Computed values

- spinel Y2CdSe4 in Fd-3m: HSE06 calculated electronic band gap 1.48 eV
- Ca2La2InI5 in C2/m: HSE06 calculated electronic band gap 0.00 eV